(010) Au1 Ba2 Cu1 surface (Amm2), 6.8 Å thick film
functional: r²SCAN
remark: doubtful
DOS near EF (about ±0.2 eV): 0.814 states/eV per atom

(101) In5 Sr1 Y4 surface (P4/mmm), 11.1 Å thick film
functional: GGA-PBEsol
remark: doubtful
DOS near EF (about ±0.2 eV): 0.882 states/eV per atom

(11-20) C1 Ga1 Zr2 surface (R-3m), 8.2 Å thick film
functional: GGA-PBEsol
DOS near EF (about ±0.2 eV): 0.683 states/eV per atom

Te6 Ti1 Zr2 (C2/m)
functional: rVV10
DOS near EF (about ±0.2 eV): 0.370 states/eV per atom
Voigt–Reuss–Hill shear modulus: 18.65 GPa
isotropic Young's modulus in the Voigt–Reuss–Hill (VRH) scheme: 46.56 GPa
Poisson's ratio νH in the Hill approximation: 0.248

Pt1 Rh4 (I4/m)
functional: GGA-PBEsol
DOS near EF (about ±0.2 eV): 1.410 states/eV per atom
Voigt–Reuss–Hill shear modulus: 160.8 GPa
isotropic Young's modulus in the Voigt–Reuss–Hill (VRH) scheme: 408.3 GPa
c11: 484.4 GPa
c12: 186.9 GPa
c13: 214.5 GPa

Au6Ag2In (C2/m), (010) surface, 4.2 Å film
functional: r²SCAN
remark: doubtful
DOS near EF (about ±0.2 eV): 0.295 states/eV per atom

CoPt2Ni2Si4 (P3m1), (11-20) surface, 7.8 Å film
functional: GGA-PBEsol
DOS near EF (about ±0.2 eV): 0.647 states/eV per atom

(100) Al3 Pd1 Sr1 surface (I4mm), 10.8 Å thick film
functional: HSE
remark: doubtful
DOS near EF (about ±0.2 eV): 0.459 states/eV per atom

(100) Ge1 Sb1 Ta1 surface (P4/nmm), 9.3 Å thick film
functional: HSE
DOS near EF (about ±0.2 eV): 0.447 states/eV per atom

LaPtInGa2 (P4/nmm), (100) surface, 8.8 Å film
functional: HISS+SOC
DOS near EF (about ±0.2 eV): 0.421 states/eV per atom

(110) In1 Mg3 Zn1 surface (C2/m), 8.1 Å thick film
functional: HSE
remark: doubtful
DOS near EF (about ±0.2 eV): 0.273 states/eV per atom

(010) Al4 Co1 Ni4 Ti1 surface (Cm), 8.1 Å thick film
functional: mBEEF
DOS near EF (about ±0.2 eV): 0.596 states/eV per atom